## (111) face of bare aluminum, ordered monolayer of the sulfonic acid C4H10O3S (R-SO3H → RSO3* + ½ H2, R = butyl), 4.84 molecules per nm², 1 per cell
r2SCAN+rVV10 on rev-vdW-DF2 geometries results
remark: not checked against measurements; a thicker slab binds a little more weakly
ΔE<sub>rxn</sub> per molecule (vs uncoated surface + gas, negative if favourable): -2.30 eV